We ran LAK + Boltzmann transport with a constant mean free path on Nb7B4C4 (space group Immm) (r2SCAN structure, axes a < b < c) (remark: the same calculation in r2SCAN missed its lab check; so anisotropic that a polycrystal's value can lie far from the mean) and found that its apparent charge-carrier density from the modulus of the mean Hall constant at 295 K is 1.15 ×10²² cm⁻³ and its Hall mobility per nanometre of carrier mean free path (T = 295 K) is 2.70 cm2/V·s.